Computed values

The reaction Ga-O + H2 → Ga-H + H-O of one molecule with one Ga-O bond in amorphous Ga2O3 (at one 1.84 Å bond picked as typical, with the attacked Ga bonded to 5 O, and the leaving O to 3 Ga at angles of 99° and 129° to the bond) was studied in r2SCAN on r2SCAN+rVV10 geometries (remark: barely checked against measurements; a learned potential made the glass; other bonds change too; probably about 0.2 eV too low, to judge by coupled cluster on molecules; the search is unsure in glasses with a metal; reducing the cations instead may be far more favourable; the attacked bond doesn't fully break), where its transition-state energy (relative to the free gas and the empty glass) equals 2.24 eV and its activation barrier (from the molecule's lowest state beside the bond) equals 2.08 eV.

Within DFT (r2SCAN), substitutional S on the Co site at the coincidence-site interface of Si-terminated CoSi2(111) and elemental Ru(0001) (interface of 7:13 surface cells, lattices rotated 5.2° relative to each other, Ru strain components 2% and 2%, one Co atom per 0.86 nm² replaced by the solute at 1.4 Å from the interface) (remark: not checked against measurements; an idealized interface, with no sites tried inside the Ru) is found to have a segregation energy from a substitutional site in bulk CoSi2 (negative if bound) of 0.57 eV.